Calculated properties

beta-silicon nitride, pair made of an interstitial O atom and a Hf atom occupying a Si lattice site (O_i–Hf_Si), in its lowest form at each charge / r2SCAN (remark: not checked against measurements) / relaxation volume in charge state 0: 14.2 Å^3 / dE_f/dε for biaxial strain in the (001) plane, tension positive, q = 0: -274 meV/% / lowest slope of formation energy vs. tensile strain among defect orientations, uniaxial stress along [100], charge 0: -114 meV/% / dE_f/dε for uniaxial stress ∥ [100] (ε > 0 in tension, q = 0, max. over orientations): -41 meV/%
rhombohedral perovskite lanthanum aluminate, pair made of a Mg atom occupying an Al lattice site and a Ca atom occupying a La lattice site (Mg_Al–Ca_La), in its lowest form at each charge / DD-r²SCAN (remark: rough, as the host's stress is far from linear; the pair may not be bound; not checked against measurements) / relaxation volume (charge state -2, electron reservoir at the VBM): 5.7 Å^3 / relaxation volume ΔV_rel of the -2 charge state, Fermi energy at the conduction band edge: 8.4 Å^3 / gradient of formation energy against tensile biaxial strain, (001) plane, charge -2, p-type limit (EF at VBM): -121 meV/% / strain coefficient of the formation energy for uniaxial stress along [100], tension positive, charge state q = -2, EF = VBM: -28 meV/%
low quartz (silica), pair made of a N atom occupying an O lattice site and a C atom occupying an O lattice site (N_O–C_O), in its lowest form at each charge / r2SCAN (remark: depends on the cell's size; not checked against measurements) / relaxation volume (charge state +1, electron reservoir at the VBM): -21.0 Å^3 / relaxation volume ΔV_rel of the +1 charge state, Fermi energy at the conduction band edge: -6.1 Å^3 / gradient of formation energy against tensile biaxial strain, (001) plane, charge +1, p-type limit (EF at VBM): 118 meV/% / strain sensitivity of the defect formation energy under [100] uniaxial tensile stress, signed minimum over orientations (q = +1, Fermi level at VBM): -19 meV/% / upper limit over orientations of the formation energy vs. tensile strain slope, uniaxial stress along [100], charge +1, Fermi energy at the valence band edge: 122 meV/%
anatase (titanium dioxide), pair made of the O vacancy and a S atom occupying an O lattice site (V_O–S_O), in the lowest form on its migration path / HSE06 (remark: a rival form or path lies close; not checked against measurements) / relaxation volume (charge state +2, electron reservoir at the VBM): 13.8 Å^3 / relaxation volume ΔV_rel of the +2 charge state, Fermi energy at the conduction band edge: 13.4 Å^3
MgO (space group Fm-3m), interstitial Mn, in the lowest form on its migration path / r2SCAN (remark: a rival form or path lies close; not checked against measurements) / relaxation volume (charge state +2, electron reservoir at the VBM): 27.7 Å^3 / relaxation volume ΔV_rel of the +2 charge state, Fermi energy at the conduction band edge: 47.3 Å^3
α-quartz GeO2 (space group P3121), Ti on Ge's site, in its lowest form at each charge / HSE06 (remark: not checked against measurements) / relaxation volume in charge state 0: 11.4 Å^3 / dE_f/dε for biaxial strain in the (001) plane, tension positive, q = 0: -42 meV/% / lowest slope of formation energy vs. tensile strain among defect orientations, uniaxial stress along [100], charge 0: -24 meV/% / dE_f/dε for uniaxial stress ∥ [100] (ε > 0 in tension, q = 0, max. over orientations): 0 meV/%
wurtzite beryllium oxide, pair made of the Be vacancy and a Na atom occupying a Be lattice site (V_Be–Na_Be), in the lowest form on its migration path / r2SCAN (remark: the pair may not be bound; not checked against measurements) / relaxation volume (charge state -3, electron reservoir at the VBM): 19.2 Å^3 / relaxation volume ΔV_rel of the -3 charge state, Fermi energy at the conduction band edge: -4.5 Å^3
hexagonal La2O3 (space group P-3m1), Ge on La's site next to Si on La's site, in its lowest form at each charge / r2SCAN (remark: not checked against measurements) / relaxation volume in charge state 0: -7.8 Å^3 / dE_f/dε for biaxial strain in the (001) plane, tension positive, q = 0: 368 meV/% / lowest slope of formation energy vs. tensile strain among defect orientations, uniaxial stress along [100], charge 0: 40 meV/% / dE_f/dε for uniaxial stress ∥ [100] (ε > 0 in tension, q = 0, max. over orientations): 86 meV/%
HZO (HfZrO4) (space group Pc), pair made of a La atom occupying a Zr lattice site and a La atom occupying a Hf lattice site (La_Zr–La_Hf), an ordered alloy, in its lowest form at each charge / r2SCAN (remark: the pair may not be bound; not checked against measurements) / relaxation volume (charge state -2, electron reservoir at the VBM): 29.6 Å^3 / relaxation volume ΔV_rel of the -2 charge state, Fermi energy at the conduction band edge: 25.4 Å^3 / gradient of formation energy against tensile biaxial strain, (001) plane, charge -2, p-type limit (EF at VBM): -484 meV/% / strain coefficient of the formation energy for uniaxial stress along [100], tension positive, charge state q = -2, EF = VBM: -107 meV/%
cubic niobium (Nb) (space group Im-3m), interstitial He atom (He_i), in the lowest form on its migration path / r2SCAN (remark: the same calculation in PBEsol missed its lab check) / defect relaxation volume: 6.8 Å^3
zinc blende aluminum arsenide (space group F-43m), Ti atom occupying an Al lattice site (Ti_Al), in its lowest form at each charge / DD-r²SCAN (remark: not checked against measurements) / relaxation volume (charge state +1, electron reservoir at the VBM): 3.4 Å^3 / relaxation volume ΔV_rel of the +1 charge state, Fermi energy at the conduction band edge: 0.5 Å^3 / gradient of formation energy against tensile biaxial strain, (001) plane, charge +1, p-type limit (EF at VBM): -17 meV/% / strain coefficient of the formation energy for uniaxial stress along [110], tension positive, charge state q = +1, EF = VBM: -9 meV/%
4H-silicon carbide, pair made of a C-on-Si antisite and a B atom occupying a Si lattice site (C_Si–B_Si), in its lowest form at each charge / DD-r²SCAN (remark: not checked against measurements) / relaxation volume in charge state 0: -13.1 Å^3 / dE_f/dε for biaxial strain in the (001) plane, tension positive, q = 0: 315 meV/% / lowest slope of formation energy vs. tensile strain among defect orientations, uniaxial stress along [100], charge 0: 73 meV/% / dE_f/dε for uniaxial stress ∥ [100] (ε > 0 in tension, q = 0, max. over orientations): 183 meV/%